Q: What does HSE06 give for CsAlO(TeO₃) (Cmc2₁)?
A: The calculated lowest direct bandgap is 4.91 eV and the calculated fundamental gap including spin–orbit effects is 4.88 eV.

Task: estimate the r²SCAN result for Nb₈FeSi₃ (P422).
Answer: E_form -0.5 eV per atom